* rhombohedral lead zirconium titanium oxide Pb2ZrTiO6 (space group R3m), H_{O} defect, 9b site bonded to 1 Ti and 1 Zr with bonds averaging 2.05 Å, at the point in the growth window where the defect forms most readily, element-referenced μ(H) = -0.71 eV and μ(O) = -2.49 eV: r2SCAN with HSE06 band edges + a polaron self-interaction correction (remark: not checked against measurements) formation energy at the VBM for charge state 0 3.05 eV
* h-BN (space group P6_3/mmc), Al_{B} defect, dopant-favourable growth limit, (Δμ_Al, Δμ_B) = (-0.54, 0) eV with respect to the elements: r2SCAN+rVV10 with HSE06 band edges + a polaron self-interaction correction (remark: not converged with the cell's size; not checked against measurements) formation energy at the VBM for charge state +1 2.33 eV
* wurtzite InN (space group P6_3mc), Ge_{In} defect, μ_Ge − μ_Ge(elemental) = -0.1 eV, μ_In − μ_In(elemental) = 0 eV: r2SCAN with HSE06 band edges + a hydrogenic model with r2SCAN's band mass (remark: an unsure finite-size correction; not checked against measurements) formation energy at the VBM for charge state 0 -1.03 eV
* c-In2O3, As_{In} defect, 8a site, 6-fold coordinated by O, average neighbour distance 2.18 Å, at the chemical potentials giving the lowest formation energy, μ_As = -0.46 eV and μ_In = -1.94 eV referenced to the elements: r2SCAN with HSE06 band edges (remark: a lower state may be missing; not checked against measurements) formation energy at the VBM for charge state +2 -3.90 eV, defect formation enthalpy with the Fermi energy at midgap -1.30 eV
* bixbyite Sc2O3, B_{O} defect, dopant-favourable growth limit, (Δμ_B, Δμ_O) = (-1.35, -6.43) eV with respect to the elements: r2SCAN with HSE06 band edges (remark: an unsure finite-size correction; not checked against measurements) formation energy at the VBM for charge state +5 -13.08 eV, formation energy at the VBM for charge state +4 -10.27 eV
* cubic C (space group Fd-3m), Si_{i} defect, μ_i = μ_i(pure element) for every species: DFT-HSE06 (remark: a lower state may be missing; not checked against measurements) formation energy at the VBM for charge state +1 14.70 eV, formation energy at the VBM for charge state -1 18.93 eV
* m-HfO2, S_{O} defect, Wyckoff position 4e, coordinated by 3 Hf and 1 O at 2.19 Å on average, Δμ_i = 0 for all elements (elemental references): DFT-HSE06 (remark: an unsure finite-size correction; not checked against measurements) formation energy at the VBM for charge state +6 -3.98 eV
* CuAu-ordered Ga0.5Al0.5As (space group P-4m2), Si_{As} defect, atomically ordered alloy, growth limit most favourable to defect formation, silicon and arsenic chemical potentials of 0 and -0.9 eV, respectively, measured from the elements: r2SCAN with HSE06 band edges (remark: not checked against measurements) formation energy at the VBM for charge state 0 1.47 eV, formation energy at the VBM for charge state -1 1.57 eV, defect formation enthalpy with the Fermi energy at midgap 0.65 eV
* 3C-SiC (space group F-43m), Li_{Si} defect, dopant-favourable growth limit, (Δμ_Li, Δμ_Si) = (-0.17, -0.58) eV with respect to the elements: r2SCAN with HSE06 band edges (remark: an unsure finite-size correction; not checked against measurements) formation energy at the VBM for charge state -3 10.73 eV
* ferroelectric LiTaO3, Mo_{i} defect, under the most favourable growth conditions for the dopant, Δμ_Mo = 0 eV relative to the elemental phase: r2SCAN with HSE06 band edges (remark: a lower state may be missing; an unsure finite-size correction; the guest may have taken a host atom's site; not checked against measurements) formation energy at the VBM for charge state +6 -17.06 eV, formation energy at the VBM for charge state +5 -14.66 eV, formation energy at the VBM for charge state +4 -11.93 eV, defect formation enthalpy with the Fermi energy at midgap -1.07 eV
* zinc-blende InSb (space group F-43m), interstitial Cl, in the growth that favours it most, with chemical potentials relative to the elements of -1.81 eV for Cl: r2SCAN+rVV10 with HSE06 band edges (remark: an unsure finite-size correction; a lower state may be missing; not checked against measurements) formation energy at the VBM for charge state +1 1.47 eV, formation energy at the VBM for charge state -1 2.56 eV, defect formation enthalpy with the Fermi energy at midgap 1.65 eV
* anatase TiO2 (space group I41/amd), Al on Ti's site, in the growth that favours it most, with chemical potentials relative to the elements of -6.62 eV for Al and -7.8 eV for Ti: r2SCAN with HSE06 band edges (remark: not checked against measurements) formation energy at the VBM for charge state +3 -0.20 eV, formation energy at the VBM for charge state +2 0.05 eV, formation energy at the VBM for charge state -1 2.74 eV, defect formation enthalpy with the Fermi energy at midgap 0.92 eV
* ceria (CeO2) (space group Fm-3m), Ru_{i} defect, under the most favourable growth conditions for the dopant, Δμ_Ru = 0 eV relative to the elemental phase: r2SCAN with HSE06 band edges (remark: a lower state may be missing; an unsure finite-size correction; not checked against measurements) formation energy at the VBM for charge state +4 -6.38 eV
* monoclinic ordered Sc0.125Al0.875N (space group Cm), Ru_{Sc} defect, atomically ordered alloy, growth limit most favourable to defect formation, ruthenium and scandium chemical potentials of 0 and -3.33 eV, respectively, measured from the elements: r2SCAN with HSE06 band edges (remark: the host itself is unstable; the chemical potentials are unsure; an unsure finite-size correction; not checked against measurements) formation energy at the VBM for charge state +3 -1.89 eV, formation energy at the VBM for charge state -3 16.94 eV, formation energy at the VBM for charge state -4 23.14 eV
* monoclinic ordered Ga0.125Al0.875N (space group Cm), La_{Al} defect, ordered alloy, lattice site 2a, coordination shell N ×4 at avg. 1.90 Å, best-case growth for forming this defect, Δμ(La) = -2.21 eV, Δμ(Al) = -2.23 eV w.r.t. the pure elements: r2SCAN with HSE06 band edges (remark: not converged with the cell's size; not checked against measurements) formation energy at the VBM for charge state 0 3.27 eV, formation energy at the VBM for charge state -1 8.98 eV, defect formation enthalpy with the Fermi energy at midgap 3.27 eV
* tetragonal BaTiO3, B_{Ba} defect, dopant-favourable growth limit, (Δμ_B, Δμ_Ba) = (-0.65, -2.8) eV with respect to the elements: r2SCAN with HSE06 band edges + a hydrogenic model with r2SCAN's band mass (remark: the perfect host is probably unstable at 0 K; not checked against measurements) formation energy at the VBM for charge state 0 2.26 eV
* hexagonal La2O3 (space group P-3m1), Bi_{La} defect, dopant-favourable growth limit, (Δμ_Bi, Δμ_La) = (-1.83, -7.53) eV with respect to the elements: r2SCAN with HSE06 band edges (remark: not checked against measurements) formation energy at the VBM for charge state 0 0.28 eV, formation energy at the VBM for charge state -1 4.61 eV, formation energy at the VBM for charge state -2 8.40 eV, formation energy at the VBM for charge state -3 12.54 eV, formation energy at the VBM for charge state -4 16.87 eV, defect formation enthalpy with the Fermi energy at midgap 0.28 eV
* cubic CdS (space group F-43m), Ga_{Cd} defect, dopant-favourable growth limit, (Δμ_Ga, Δμ_Cd) = (0, -0.06) eV with respect to the elements: r2SCAN with HSE06 band edges + a hydrogenic model with r2SCAN's band mass (remark: not checked against measurements) formation energy at the VBM for charge state 0 0.50 eV
* monoclinic ordered In0.125Al0.875N (space group Cm), Ag_{In} defect, ordered alloy phase, chemical potential of silver set to -0.19 eV and of indium to 0 eV, measured from their elemental values: r2SCAN with HSE06 band edges + a polaron self-interaction correction (remark: not checked against measurements) formation energy at the VBM for charge state -1 6.69 eV, defect formation enthalpy with the Fermi energy at midgap 4.42 eV
* tetragonal ordered Ge0.25Si0.75 (space group P-4m2), Ti_{i} defect, chemically ordered alloy, growth conditions giving the lowest formation energy, Δμ(Ti) = -1.66 eV with respect to elemental Ti: r2SCAN with HSE06 band edges (remark: a lower state may be missing; the defect may not keep this charge in a larger cell; an unsure finite-size correction; not checked against measurements) formation energy at the VBM for charge state +3 2.53 eV
* rhombohedral zinc indium gallium oxide ZnInGaO4 (space group R3m), Ti_{Zn} defect, dopant-favourable growth limit, (Δμ_Ti, Δμ_Zn) = (-3.92, -0.21) eV with respect to the elements: r2SCAN with HSE06 band edges (remark: not checked against measurements) formation energy at the VBM for charge state +2 -5.55 eV, defect formation enthalpy with the Fermi energy at midgap -2.52 eV
* beta-Si3N4 (space group P63/m), interstitial Mn, in the growth that favours it most, with chemical potentials relative to the elements of -0.26 eV for Mn: r2SCAN with HSE06 band edges (remark: a lower state may be missing; an unsure finite-size correction; not checked against measurements) formation energy at the VBM for charge state -4 26.21 eV, formation energy at the VBM for charge state -5 32.93 eV
* 2H-MoS2 (space group P6_3/mmc), Pt_{i} defect, under the most favourable growth conditions for the dopant, Δμ_Pt = -0.09 eV relative to the elemental phase: r2SCAN+rVV10 with HSE06 band edges (remark: a lower state may be missing; the defect may not keep this charge in a larger cell; not checked against measurements) formation energy at the VBM for charge state +2 2.24 eV, formation energy at the VBM for charge state +1 1.99 eV
* ordered inverse spinel Zn2SnO4 (space group P4_122), Y_{Zn} defect, Wyckoff 4c, coordination shell 4 × O, avg. distance 1.99 Å, μ − μ(element) = 0 eV for Y and 0 eV for Zn: r2SCAN with HSE06 band edges (remark: not checked against measurements) formation energy at the VBM for charge state +1 -7.18 eV, defect formation enthalpy with the Fermi energy at midgap -5.55 eV
* Ta3N5 (space group Cmcm), B on N's site, on the 4c site with 4 Ta neighbours at a mean 2.14 Å, with the pure elements as reservoirs: DFT-HSE06 (remark: not checked against measurements) formation energy at the VBM for charge state +5 -5.86 eV, formation energy at the VBM for charge state +2 -0.57 eV, formation energy at the VBM for charge state -2 8.07 eV
* 2H-MoTe2 (space group P6_3/mmc), Cl_{Te} defect, dopant-favourable growth limit, (Δμ_Cl, Δμ_Te) = (-1.7, -0.35) eV with respect to the elements: r2SCAN+rVV10 with HSE06 band edges (remark: the defect may not keep this charge in a larger cell; not checked against measurements) formation energy at the VBM for charge state -1 2.76 eV
* corundum-type Ga2O3, As_{i} defect, under the most favourable growth conditions for the dopant, Δμ_As = 0 eV relative to the elemental phase: r2SCAN with HSE06 band edges (remark: a lower state may be missing; the guest may have taken a host atom's site; an unsure finite-size correction; not checked against measurements) formation energy at the VBM for charge state +5 -8.11 eV
* rutile SnO2, Mo_{i} defect, under the most favourable growth conditions for the dopant, Δμ_Mo = -0.73 eV relative to the elemental phase: r2SCAN with HSE06 band edges (remark: a lower state may be missing; an unsure finite-size correction; not checked against measurements) formation energy at the VBM for charge state +3 -3.38 eV, defect formation enthalpy with the Fermi energy at midgap 0.89 eV
* ZrO2 (space group P42/nmc), C on Zr's site, in the growth that favours it most, with chemical potentials relative to the elements of -1.89 eV for C and -8.96 eV for Zr: r2SCAN with HSE06 band edges (remark: not checked against measurements) formation energy at the VBM for charge state +4 -3.82 eV, formation energy at the VBM for charge state +3 -1.85 eV, formation energy at the VBM for charge state +2 -0.94 eV, formation energy at the VBM for charge state +1 1.22 eV, formation energy at the VBM for charge state 0 2.34 eV, formation energy at the VBM for charge state -1 7.04 eV
* orthorhombic ordered Hf0.5Zr0.5O2 (space group Cmmm), Al_{i} defect, under the most favourable growth conditions for the dopant, Δμ_Al = -0.49 eV relative to the elemental phase: r2SCAN with HSE06 band edges + a polaron self-interaction correction (remark: a lower state may be missing; the host itself is unstable; the chemical potentials are unsure; not checked against measurements) formation energy at the VBM for charge state +2 -5.75 eV
* diamond-cubic Ge, Pd_{Ge} defect, dopant-favourable growth limit, (Δμ_Pd, Δμ_Ge) = (-0.84, 0) eV with respect to the elements: r2SCAN with HSE06 band edges (remark: an unsure finite-size correction; not checked against measurements) formation energy at the VBM for charge state 0 1.67 eV, formation energy at the VBM for charge state -1 2.13 eV, formation energy at the VBM for charge state -2 2.89 eV, defect formation enthalpy with the Fermi energy at midgap 1.67 eV
* α-BeO, P_{O} defect, μ_i = μ_i(pure element) for every species: DFT-HSE06 (remark: an unsure finite-size correction; not checked against measurements) formation energy at the VBM for charge state +5 -2.12 eV